DFT results

bare W(110) surface, reaction HfCp(NMe2)3 → C11H22HfN3* + H* (by C-H scission; HfCp(NMe2)3 = (cyclopentadienyl)tris(dimethylamido)hafnium) at a full inhibitor layer of ethanol (bound by EtOH → C2H5O* + ½ H2; 6.7 per nm²), 1.48 nm² supercell by r2SCAN+rVV10 (remark: an unconfirmed saddle) => transition-state C–H distance (reacting atoms) 1.87 Å, transition-state H–W distance (reacting atoms) 1.96 Å, transition-state C–W distance (reacting atoms) 3.60 Å
bare Ru(0001), reaction Ru(tmm)(CO)3 → C7H5O3Ru* + H* (by C-H scission; Ru(tmm)(CO)3 = tricarbonyl(trimethylenemethane)ruthenium) at a full inhibitor layer of ethanol (bound by EtOH → C2H5O* + ½ H2; 5.7 per nm²), less one molecule per cell,, 1.57 nm² cell by r2SCAN+rVV10 (remark: the inhibitors move aside, over an unknown barrier) => transition-state C–H distance (reacting atoms) 1.58 Å, transition-state H–Ru distance (reacting atoms) 1.66 Å, transition-state C–Ru distance (reacting atoms) 2.18 Å
bare Mo(110) surface, reaction GaMe3 → C3H8Ga* + H* (by C-H scission; GaMe3 = trimethylgallium) at a full inhibitor layer of aniline (bound by aniline → C6H6N* + ½ H2; 2.6 per nm²), 1.54 nm² supercell by r2SCAN+rVV10 (remark: the inhibitors move aside, over an unknown barrier) => transition-state C–H distance (reacting atoms) 1.29 Å, transition-state H–Mo distance (reacting atoms) 2.76 Å, transition-state C–Mo distance (reacting atoms) 2.50 Å
bare Cu(111), reaction HfCp(NMe2)3 → C11H22HfN3* + H* (by C-H scission; HfCp(NMe2)3 = (cyclopentadienyl)tris(dimethylamido)hafnium) at a full inhibitor layer of pyridine (bound by pyridine → C5H4N* + ½ H2; 4.7 per nm²), less one molecule per cell,, 1.48 nm² cell by r2SCAN+rVV10 => transition-state C–H distance (reacting atoms) 2.04 Å, transition-state H–Cu distance (reacting atoms) 1.82 Å, transition-state C–Cu distance (reacting atoms) 2.99 Å